Computed values

- CdZnSb4 [#19]: r2SCAN+rVV10 r2SCAN-BTE phonon thermal conductivity at 300 K, maximised over all directions 3.52 W/(m K)
- ZnGa4ON4 [#36]: r2SCAN meta-GGA magnetic moment per atom 0.00 μB per atom
- InSiPS [#1]: r2SCAN+rVV10 bulk elastic modulus 33 GPa
- SnGe2Si [#122], (213)-oriented surface: r2SCAN meta-GGA (remark: may be polar) surface energy per unit area 1.11 J m⁻²
- Ti3MnCo4Sn3Sb [#215], double counting: fixed, bands: r2scan, kelvin: 600: r2SCAN+DMFT at 600 K with a fixed double counting relative change in ρ at one-tenth of the assumed scattering rate 62 %
- YMg3Hf12C4N12 [#42]: r2SCAN meta-GGA magnetic moment per atom 0.00 μB per atom
- LiPd2Ga [P4/mmm], (111) surface: r2SCAN meta-GGA workfunction 4.28 eV
- Rb3BSe3 [P63/m]: HSE06 hybrid DFT magnetic moment per atom 0.00 μB per atom
- Li2SrPbV2O8 [#81]: a fit to the RPA's screening (on r2SCAN's bands) inverse screening length μ 1.31 Å⁻¹
- LiPd2Sn [Fm-3m], (221) surface: r2SCAN meta-GGA workfunction 3.91 eV
- Rb2ZnGeTe4 [#15], temperature: 300: Boltzmann equation in r2SCAN+rVV10 average phonon broadening relative to mode frequency at 300 K from the BTE with the r2SCAN functional 10.41 %
- TlIn3P4 [#215], temperature: 300: r2SCAN+rVV10 r2SCAN BTE lattice thermal conductivity along c at 300 K 21.28 W/(m K)
- CaAl3 [#166]: r2SCAN meta-GGA volumetric mass density 2.47 g cm⁻³, energy relative to competing phases 8 meV/atom, cohesive energy E_c 3.48 eV per atom, total DOS at the Fermi energy 0.41 per eV per atom
- In2TaW3O12 [#224]: r2SCAN+rVV10 modulus of elasticity in shear 107 GPa, elastic modulus (E) 280 GPa
- ScSb [F-43m]: r2SCAN+rVV10 volumetric mass density 3.92 g cm⁻³, energy relative to competing phases 535 meV/atom, cohesive energy E_c 4.08 eV per atom [measured: ScSb (Fm-3m): cohesive energy 774 kJ/mol (heats of formation)]
- HgZnSiO4 [#82]: r2SCAN, without spin-orbit coupling, over all directions CBM effective mass 0.35 m₀
- stibioclaudetite (SbAsO3) [#14]: r2SCAN+D4 ε_s 9.1
- ZrNb2C3 [#12]: anisotropic Eliashberg theory in r2SCAN anisotropic Eliashberg T_c (r2SCAN) 8.7 K
- Ca2ZrSnN4 [#166]: HSE06 hybrid DFT minimum vertical separation between the two lowest conduction bands near the CBM (HSE06, up to 5 eV) 2.23 eV, HSE06 limited electron DOS mass 1.30 m₀
- bismuth iodate sulfate [#14]: DD-r2SCANH with spin-orbit coupling theoretical band gap 5.05 eV
- Ni3C [R-3c], (11-26) surface, no spin: r2SCAN meta-GGA surface energy per unit area 2.18 J m⁻²
- Mg2RuPtIn2 [#134]: r2SCAN meta-GGA magnetic moment per atom 0.00 μB per atom
- Ba3AlO4F [#62]: r2SCAN meta-GGA enthalpy of formation -3.24 eV per atom
- MgSnP2 [P41212], wavelength: 470, thickness: 500, diameter: 20, bias: 1.2, gap: HSE06, bands: semilocal: a photodiode's simulation (drift-diffusion, with HSE06's gap and AMSET on r2SCAN's bands) quantum efficiency at a wavelength of 470 nm 100 %, saturation photocurrent density 6152.5 A/cm²